Simulation summary

AlSb (110) surface, otherwise clean, reaction H* + H* → H2(g) (recombinative desorption) at two bonded surface atoms (Al-H and Sb-H), 1.61 nm² surface cell
functional: r²SCAN+rVV10
Bader charge of the reacting Sb atom at the transition state: -1.04 e
Bader charge of the reacting Al atom at the transition state: 1.87 e